Simulation summary

SCAN gives monoclinic Nb2 Pt6 Ta1 W3 (space group C2/m) (remark: doubtful: it includes the strain energy of another functional's geometry) an energy of mixing from WNbPt2 and WTaPt2 in the Cmmm structure of -0.919 meV/atom.